With HSE06 hybrid DFT, we obtain for HfTaCoNi in Amm2 a density of states within about 0.2 eV of the Fermi level of 0.303 states/eV per atom, a mean Fermi velocity of 4.214 10⁵ m/s, a shear modulus (Hill average) of 79.16 GPa, a Young's modulus (Hill average) of 210.0 GPa, a Poisson's ratio (Hill average) of 0.327 and a longitudinal speed of sound in a polycrystal of 4.811 km/s.

With MACE-MPA-0 (machine-learned potential), we obtain for rhombohedral Ge7STe6 in R-3m a lowest optical phonon at the zone centre (negative if imaginary) of -93.74 cm⁻¹.